Measurements on ZnSe (F-43m) find a surface energy of 0.6 J/m² ((110) face, fracture energy, fracture experiments). Within HSEsol, the (11-20) surface of ZnSe (space group R3m) (4.0 Å film) (remark: doubtful: it includes the strain energy of another functional's geometry) is found to have a surface energy σ of 0.3 J/m2. Within HSE06, the (100) intermetallic ThZn<sub>4</sub> surface (space group I4/mmm, #139) (thickness t = 4.2 Å) (remark: doubtful: it includes the strain energy of another functional's geometry) is found to have a surface energy σ of 1.3 J/m2.